Calculated properties

compound; system; method; remark; result
the reaction CH3CH2OH* → CH3CHOH* + H* on Mo(110) precovered with 10.7 F per nm²; 1.12 nm² cell; harmonic transition-state theory on r²SCAN+rVV10//rev-vdW-DF2; "the same calculation in rev-vdW-DF2 missed its lab check on clean surfaces' barriers; the layer rearranges into a higher form than its reference, and a lower one may exist; the layer has a lower arrangement that the search missed; the barrier may be too high, as the path starts above the reactants' lowest state"; common logarithm of the rate constant of the back reaction in s⁻¹ per site, at 300 °C and unit coverages 3.9
surface reaction *HF → *F + *H on the Ru(0001) surface already carrying 9.8 fluorine atoms per nm²; 1.02 nm² cell; harmonic transition-state theory on RPBE//rev-vdW-DF2; "the barrier may be too high, as the path starts above the reactants' lowest state; the layer rearranges into a higher form than its reference, and a lower one may exist"; "common logarithm of the rate constant of the back reaction in s⁻¹ per site, at 300 °C and unit coverages 4.1; log10 γ (reaction probability per gas-phase collision with the surface, no blocking by the layer, 300 °C) -14.0"
dissociation step CH₂NH₂(a) → CH₂(a) + NH₂(a) on the Si-terminated (101̄1) slab of hexagonal MoSi₂; -; harmonic transition-state theory on optB88-vdW//rev-vdW-DF2; the same calculation in rev-vdW-DF2 missed its lab check on barriers; common logarithm of the rate constant of the back reaction in s⁻¹ per site, at 300 °C and unit coverages -6.3